The reaction O-H* + HfI4 → O-HfI3* + HI at a full inhibitor layer of butanethiol (bound by BuSH + OH* → C4H9S* + H2O; 3.3 per nm²) on amorphous HfO2 with 6.7 OH per nm² (1.19 nm² cell, gas at 10 Pa) was studied in transition-state theory on r2SCAN+rVV10 (remark: not checked against measurements; one patch of a glass that a learned potential made; with estimated vibrations), where its log10 of the net rate per site in s⁻¹, ignoring competing reactions (150 °C) equals -4.7, its log10 of the net rate per site in s⁻¹, ignoring competing reactions (250 °C) equals -4.0 and its log10 of the net rate per site in s⁻¹, ignoring competing reactions (350 °C) equals -3.7. Within RPBE ΔSCF on r2SCAN+rVV10 geometries, a surface Al atom (bonded to 6 Al, and to Cl of the adsorbate; 0.4 Å above the adsorbate-free surface's top heavy atom) beside reacted HCl (split into Cl (on Al) and H (on Al)) on bare Al(111) (coverage 0.91 per nm²) (remark: its lab check passed, but had no case like this; other products may be lower) is found to have a core-level Al 2p3/2 binding energy (from the Fermi level, calibrated to one measured line) of 73.01 eV and a core-level Al 2p3/2 binding-energy shift (relative to the substrate's own line) of 0.36 eV.